a-InGaZnO₄, O atom (bonded to 2 In, 1 Ga and 1 Zn; 2.94 Å from the defect) at an O vacancy holding one H (charge +1; as H on metal; the missing O was bonded to 1 In and 2 Ga; nearest metals Ga at 1.9 Å, Ga at 2.1 Å, In at 2.3 Å, Zn at 2.8 Å and Zn at 3.1 Å); LAK on r²SCAN geometries (remark: such values missed their lab check; a learned potential made the glass; includes a lasting rearrangement of the glass); C_Q (e²qQ/h) of ¹⁷O -1.78 MHz